DFT results

Task: estimate the r2SCAN result for interstitial C in a stack of monoclinic HfO2(010) between TiN(001) electrodes with 7.5 more O per nm² (0.7 Å from the electrode's outer plane at interface 1, 9.4×10¹³ per cm²) (remark: one site in one model; not checked against measurements).
Answer: formation energy at the electrode's Fermi level (against graphite) 1.72 eV